With SevenNet-0 (machine-learned potential), we obtain for Pb4S3Se (space group Pmmm) a compression modulus of 48 GPa. With PBEsol, we obtain for the (110) surface of L10 NiPt (space group P4/mmm) (9.5 Å film) a magnetic moment of 0.57 μB/atom. As measured, GeBiSbTe4 (trigonal, R-3m) has a band gap of 0.2 eV. Calculations on GeBiSbTe4 (space group C2/m) with HSE06@PBE yield a calculated largest energy gap near the Fermi level of 0.684 eV and a calculated energy separation between the highest filled and lowest empty states of 0.684 eV. With r2SCAN, we obtain for the Cu_{Zr} defect in HZO (space group Cmmm) (1/4 substitution) (remark: doubtful: the moment doesn't fit the electron count, so bands are partly filled on this k-mesh) a calculated largest energy gap near the Fermi level of 3.228 eV and a calculated energy separation between the highest filled and lowest empty states of 0.000 eV. Experimentally, Sn (I41/amd) has a mean surface energy of 0.685 J/m² (in Sn vapour, wire stretching). With PBE, we obtain for the (100) surface plane of tin (space group Imma) (8.6-Å-thick slab) a specific surface energy of 0.38 J/m^2. With SevenNet-l3i5 (machine-learned potential), we obtain for strontium aluminum tantalate (space group P4/mcc) a compression modulus of 166 GPa. With PBEsol, we obtain for the neutral V_{Ti} defect (site 2 of 2) in Ti6ZnSn (space group P-6m2) (24 atoms per supercell) an avg. 1NN radial relaxation around the defect (+ outward, − inward) of -0.015 Å and a maximum atomic displacement in the host lattice of 0.092 Å. Calculations on the I_{Se} defect in a sheet of Al2SeS (1/9 substitution) with PBEsol (remark: doubtful: the moment doesn't fit the electron count, so bands are partly filled on this k-mesh) yield a calculated largest energy gap near the Fermi level of 1.806 eV and a calculated energy separation between the highest filled and lowest empty states of 0.000 eV.